Simulation summary

When AuCuHgSnS4 in I-4 is calculated with WC, the volume is 22.6 Å³ per atom.
When ordered Ga₀.₅Al₀.₅N in P4/mmm, No. 123 (under 3 GPa) is calculated with PET-OMat-S (machine-learned potential), the volume is 9.0 Å³ per atom.
We ran r2SCAN+SOC on Mo₃GaC₂ in P6₃/mmc, No. 194 and found that its volume is 12.4 Å³ per atom.
When NbSb in P2₁3, No. 198 is calculated with optB88-vdW, the volume is 20.8 Å³ per atom.